We ran r2SCAN+D3(BJ) on trigonal ordered W0.75Mo0.25S0.5SeTe0.5 (#156) and found that its volume is 21.0 Å³ per atom.